Calculated properties

## SnGe9 (space group Cm), neutral Ge vacancy (site 5 of 9), 30-atom cell, Sn-rich
MACE-MPA-0 (machine-learned potential) results
E_f: 1.91 eV

## delta-HfN, neutral Hf vacancy, 32-atom host supercell, N-rich regime
PW91 results
remark: doubtful: it includes the strain energy of another functional's geometry
E_f: -1.87 eV